{"formula": "wurtzite CdSe", "sg": "P63mc", "case": "I substituting for Se, 12.5% I", "xc": "PBE", "lattice constant a [Å]": 4.469, "lattice constant c [Å]": 7.320, "mean distance from the doped site to its 4 nearest neighbours [Å]": 3.068, "change in volume per atom [%]": 6.059}
{"formula": "Ba2HfZrO6", "sg": "P4/mmm", "case": "Nb substituting for Hf, 1 in 4", "xc": "r2SCAN", "lattice constant a [Å]": 4.180, "lattice constant c [Å]": 8.373, "mean distance from the doped site to its 6 nearest neighbours [Å]": 2.050, "change in volume per atom [%]": -0.634}
{"formula": "Ag₂NiSn", "sg": "Pmn2₁, orthorhombic", "xc": "PBEsol", "lattice constant a [Å]": 4.552, "lattice constant b [Å]": 4.811, "lattice constant c [Å]": 5.888, "density [g/cm³]": 10.12, "mean distance to the nearest neighbour [Å]": 2.744, "shortest distance between two atoms [Å]": 2.736}
{"formula": "NiSi₂", "sg": "Fm3̄m, cubic", "case": "Cu substitutional on Ni, 25% Cu doping", "xc": "PBEsol", "lattice constant a [Å]": 5.450, "mean distance from the doped site to its 8 nearest neighbours [Å]": 2.391, "change in volume per atom [%]": 3.284}
{"formula": "TiVFe2", "sg": "P4/mmm", "case": "Sc substituting for Ti, under +1% of biaxial strain in the (001) plane, 25% Sc", "xc": "PBEsol", "lattice constant a [Å]": 2.893, "lattice constant c [Å]": 5.807, "mean distance from the doped site to its 8 nearest neighbours [Å]": 2.588, "change in volume per atom [%]": 1.226}
{"formula": "WGeSi", "sg": "I4mm, tetragonal", "case": "Sb substitutional on Ge, substitution level 1/9", "xc": "PBEsol", "lattice constant a [Å]": 3.272, "lattice constant c [Å]": 8.087, "mean distance from the doped site to its 10 nearest neighbours [Å]": 2.734, "change in volume per atom [%]": 2.032}
{"formula": "RbKCl₂", "sg": "P4/mmm, tetragonal", "case": "Sr substitutional on Rb, 12.5% Sr doping", "xc": "PBE", "lattice constant a [Å]": 3.956, "lattice constant c [Å]": 15.76, "mean distance from the doped site to its 8 nearest neighbours [Å]": 3.202, "change in volume per atom [%]": 2.418}
{"formula": "TiTaAl₆", "sg": "Cmmm, orthorhombic", "xc": "PBEsol", "lattice constant a [Å]": 5.401, "lattice constant b [Å]": 8.549, "lattice constant c [Å]": 5.403}